Computed values

Formula, Symmetry, Case, Method, Result
Sr2ScBiO6, R-3, "(11-20) surface, 5.8 Å film", vdW-DF, ionization energy 5.23 eV
CsCl-type LiTl(110) slab, -, 16.9 Å thick layer, r2SCAN+SOC, DOS within ~0.2 eV of EF 0.282 states/eV per atom